Simulation summary

Within r2SCAN meta-GGA, ordered MgSn₀.₅Si₀.₅N₂ in Pm, no. 6 is found to have an enthalpy of mixing ΔH_mix from the P3m1 end members MgSiN₂ and MgSnN₂ of -5.318 meV per atom.